{"compound": "trigonal MgLaCu2Ga2", "space_group": "P-3m1", "system": "(11-20) slab, 8.5-Å-thick slab", "method": "HISS", "calculated band gap [eV]": 0.00}
{"compound": "monoclinic ZrSe3", "space_group": "P2_1/m", "method": "HSE06+D3", "calculated band gap [eV]": 1.18, "expt.": "optical gap = 1.25 eV (ZrSe3 type)"}
{"compound": "MgTiO3", "space_group": "P-1", "system": "(100) surface, 10.0 Å film", "method": "PBEsol", "calculated band gap [eV]": 3.53, "expt.": "bulk MgTiO3 (R-3): band gap = 3.7 eV (298 K)"}
{"compound": "Ta2SnSe4", "space_group": "Imm2", "system": "(100) surface, 8.5 Å film", "method": "HSE06", "calculated band gap [eV]": 0.00}
{"compound": "monoclinic SrV3O8", "space_group": "C2/m", "method": "LDA", "calculated band gap [eV]": 0.00}
{"compound": "triclinic SbP", "space_group": "P-1", "system": "2D sheet, 2-layer", "method": "HISS+SOC", "calculated band gap [eV]": 0.00}
{"compound": "rhombohedral RuCoNi2", "space_group": "R-3m", "system": "(11-20) slab, 6.3-Å-thick slab", "method": "HSE06", "calculated band gap [eV]": 0.00}
{"compound": "monoclinic Ag4SbSe4", "space_group": "C2/m", "system": "(110) slab, 11.0-Å-thick slab", "method": "HSE06", "calculated band gap [eV]": 0.00}